Simulation summary

hexagonal CsAs4N3O6 (P6/mmm) ([1-100], [11-20] shear strain component = +1.8%) was studied in r²SCAN, where its electron band mass equals 0.44 m_e.
monoclinic AsO (C2/c) (at a pressure of 3 GPa) was studied in rMS-RPBEl, where its electron band mass equals 0.77 m_e.
trigonal RbNiO6I (P312) (at a pressure of 4.5 GPa) was studied in r²SCAN, where its electron band mass equals 2.83 m_e.
Within r2SCAN+D3(BJ), monoclinic tetrathiafulvalene (C6H4S4) (remark: doubtful) is found to have an electron band mass of 1.32 m_e.
Mg3As2 (C2/m) was studied in HSE, where its electron band mass equals 0.30 m_e.
Within r²SCAN, Lu3AlO6 (Cmc21) (+2.4% biaxial strain in the (100) plane) is found to have an electron band mass of 0.37 m_e.
Within vdW-DF, MoF6 (Im-3m) (at 6 GPa) (remark: doubtful) is found to have an electron band mass of 4.61 m_e.
tetragonal Zn3S2Se (P-4m2) was studied in r²SCAN, where its electron band mass equals 0.17 m_e.
Within r²SCAN, hexagonal AsCl5 (P6_3/mmc) is found to have an electron band mass of 0.61 m_e.
Within r2SCAN-L, monoclinic Mg6Te5Se (C2/m) (remark: doubtful) is found to have an electron band mass of 0.25 m_e.
Within rev-vdW-DF2, triclinic Se2S (P1) ((001)-plane biaxial strain: -2.4%) is found to have an electron band mass of 0.29 m_e.
monoclinic Sc2GeO5 (C2/c) (+2% [010] uniaxial strain, lateral dimensions fixed) was studied in r²SCAN, where its electron band mass equals 0.91 m_e.
rhombohedral BeMg3S2Se2 (R3m) (-2.25% biaxial strain in (10-10), no Poisson relaxation) was studied in r²SCAN (remark: doubtful), where its electron band mass equals 0.42 m_e.
Within GGA-PBEsol, tetragonal PbTiO3 (P4mm) (remark: doubtful: it relaxed to a cell whose proportions differ from the given one's by over 8%) is found to have an electron band mass of 0.83 m_e.
Within SCAN+rVV10, t-Se ([11-20], [0001] shear strain component = +4.5%) (remark: doubtful: it relaxed to a cell whose proportions differ from the given one's by over 8%) is found to have an electron band mass of 0.21 m_e.
Within SCAN+rVV10, CaIrO3-type MgGeO3 (at a pressure of 8 GPa) is found to have an electron band mass of 0.32 m_e.
α-WCl6 ([1-100], [11-20] shear strain component = +4.5%) was studied in GLLB-SC (remark: doubtful), where its electron band mass equals 1.68 m_e.
Within LMBJ, cubic AgBC4P4 (P-43m) is found to have an electron band mass of 2.30 m_e.
tetragonal Ag3Zn2F7 (I4/mmm) was studied in optB88-vdW, where its electron band mass equals 0.40 m_e.
tetragonal Pb2ZrO4 (I4/mmm) was studied in r²SCAN, where its electron band mass equals 0.41 m_e.
triclinic C8H6N2O2Se4 (P-1) (at a pressure of 1.5 GPa) was studied in r²SCAN (remark: doubtful), where its electron band mass equals 0.50 m_e.
orthorhombic Ga2BN3 (Imm2) was studied in GGA-PBEsol, where its electron band mass equals 0.29 m_e.
Within DFT-LDA, monoclinic ordered Al0.5Ga0.5Te (Cm) (+3% biaxial strain in (001), no Poisson relaxation) is found to have an electron band mass of 0.10 m_e.
Within TASK, IrBiS (P213) is found to have an electron band mass of 0.40 m_e.